DFT results

compound  symmetry  theory  incompressibility [GPa]
ordered Cd₀.₂₅Zn₀.₇₅Se₀.₅Te₀.₅  Cmm2, No. 35  PET-OMAD-S+D3(BJ) (machine-learned potential)  57
La₄MnFeCo₂Si₄  I4̄2m, No. 121  PET-OMat-S (machine-learned potential)  27
NiPt₃As₈  R3̄, No. 148  GGA-PBEsol  148
ordered LaMg₀.₅Zn₀.₅  P4/mmm, No. 123  GGA-PBE  39
Sc₂AlRu  P4/mmm, No. 123  PET-OMat-S (machine-learned potential)  105
Bi₂InSbS₂Te₄  Pm, No. 6  PBE+D3(BJ)  35
Lu₂SO₂  Ima2, No. 46  GGA-PBEsol  125
L10 PdNi  -  RPBE  158
Hf₂Te₂HF₃  Fmmm, No. 69  PET-MAD-S 1.6 (machine-learned potential)  67
Ag6Al5InO12  P-31m  MACE-MPA-0 (machine-learned potential)  152
CsScBr2Cl  P4/mmm  GGA-PBEsol  34
In₆SbAs₂P₃  P31m, No. 157  WC  58
HfZr₂NbN₄  P6̄m2, No. 187  MACE-MPA-0 (machine-learned potential)  287
Sc₂AlRu₃  P3̄m1, No. 164  GGA-PBE  159
ordered Sn₁.₅GeSi₀.₅N₄  Pm, No. 6  GGA-PBEsol  141
ordered InAs₀.₂₅Sb₀.₅P₀.₂₅  Pm, No. 6  PET-OMat-S+D3(BJ) (machine-learned potential)  49